KRbSe5 [Cm, no. 8]; DFT (PBEsol); bulk modulus 20 GPa
GaAlB2P4 [Pm]; PET-OMat-S (machine-learned potential); bulk modulus 105 GPa
LaCa2N2 [R-3m, no. 166]; rVV10; bulk modulus 48 GPa
Sr2NbO4 [I4/mmm]; hybrid DFT (HSE06); bulk modulus 136 GPa
Pb3S2Se [I4/mmm, no. 139]; DFT (PBEsol); bulk modulus 58 GPa
Al4As3Sb [Pmm2, no. 25]; PET-OMAD-S (machine-learned potential); bulk modulus 62 GPa
ScZrRuRh [F-43m]; PET-OMat-S (machine-learned potential); bulk modulus 154 GPa
CuGa5O8 [F-43m]; DFT (PBEsol); bulk modulus 179 GPa
Mg4P2O [I4/mmm, no. 139]; MACE-MPA-0 (machine-learned potential); bulk modulus 88 GPa
TiWTaC3 [R3, no. 146]; DFT (PBEsol); bulk modulus 301 GPa
VNbTiN3 [Cm, no. 8]; DFT (PBEsol); bulk modulus 318 GPa
YTeF [Cmcm, no. 63]; PET-MAD-S 1.6 (machine-learned potential); bulk modulus 48 GPa